With DFT-r2SCAN, we obtain for BaSr2Au4 [Immm] a permittivity at 633 nm (ε1) of -2.0 and a permittivity at 633 nm (ε2) of 12. Calculations on La6Zn5Bi [Cmmm] with DFT-r2SCAN yield a permittivity at 633 nm (ε1) of -6.9 and a permittivity at 633 nm (ε2) of 22. Calculations on Ba3Pd4Bi4 [Immm] with r2SCAN+rVV10 yield a permittivity at 633 nm (ε1) of 0.98 and a permittivity at 633 nm (ε2) of 8.0. With DFT-r2SCAN, we obtain for Ta6Mo5Pd [Immm] a permittivity at 633 nm (ε1) of -2.9 and a permittivity at 633 nm (ε2) of 30. Calculations on Sc4AsSe3 [Cmmm] with DFT-r2SCAN yield a permittivity at 633 nm (ε1) of 0.41 and a permittivity at 633 nm (ε2) of 2.6. With DFT-r2SCAN, we obtain for Y3Pt5Si [Imma] a permittivity at 633 nm (ε1) of -1.5 and a permittivity at 633 nm (ε2) of 16. With DFT-r2SCAN, we obtain for Pd4GaBi5 [C2/m] a permittivity at 633 nm (ε1) of -7.9 and a permittivity at 633 nm (ε2) of 24. Calculations on Ba2Ca3Si7 [P-62m] with DFT-r2SCAN yield a permittivity at 633 nm (ε1) of 8.9 and a permittivity at 633 nm (ε2) of 7.7.